{"formula": "Cs2K3CuBi2", "sg": "R3m, #160", "xc": "PBEsol+D3(BJ)", "energy of mixing from Cs5CuBi2 and K5CuBi2 in the R-3m structure [meV/atom]": -18.21}